Computed values

HSE06 hybrid DFT predicts that a near-interface O vacancy in the La-doped HfO$_2$/SiO$_2$/Si(001) gate stack (4.8 Å into the amorphous HfO2 from interface 2, the first interface of SiO2 with HfO2, total charge 0, reaction: the O vacancy + H2 → 2 H on its cations) (remark: one path at one site in one model; the reactants have a lower arrangement; not checked against measurements) has an initial-state energy relative to the isolated neutral site and gas-phase H$_2$ of 0.05 eV.